Simulation summary

1. rhombohedral LaAlO3 (R-3c), V(La)–V(O) pair, most stable geometry for each charge state: DFT-HSE06 (remark: rough, as the host's stress is far from linear; the supercell may bias an open shell's anisotropy; depends on the cell's size; it may have changed its form; a charge isn't stable at this strain; not checked against measurements) thermodynamic transition level (+1/0) relative to the valence band maximum, uniaxial stress along [100] giving +1% strain, energetically preferred orientation 0.544 eV
2. beta-Si3N4, V(N), most stable geometry for each charge state: DFT-HSE06 (remark: the supercell may bias an open shell's anisotropy; it may have changed its form; not checked against measurements) thermodynamic transition level (+1/0) relative to the valence band maximum, uniaxial stress along [100] giving +1% strain, energetically preferred orientation 2.743 eV